Calculated properties

At the PBE+U level, CaLaNiO4 (space group Cmcm) shows a formation energy of -2.69 eV per atom. According to PET-OMAD-S (machine-learned potential), ordered Sn0.375Si0.625 (space group Amm2) has a formation energy of 0.14 eV per atom. At the r²SCAN+D4 level, InAu3O2 (space group Cmme) shows a formation energy of -0.12 eV per atom. At the MACE-MPA-0 (machine-learned potential) level, Ga3LuO6 (space group R3) shows a formation energy of -2.41 eV per atom.